3C-carborundum, boron–boron defect pair (B_C–B_Si), 3C polytype, charge +1, spin 1/2, about Cs symmetry, nucleus: Si with 3 C at 1.87 to 1.90 Å and 1 B at 1.93 Å, 1.93 Å from the atom with the most spin / DD-PBE0 on HSE06 geometries (remark: probably depends on the cell's size; the isotropic part lacks core polarization) / ²⁹Si isotropic hyperfine coupling constant 14.9 MHz / axial component b of the ²⁹Si hyperfine tensor (A∥ = a + 2b) 0.57 MHz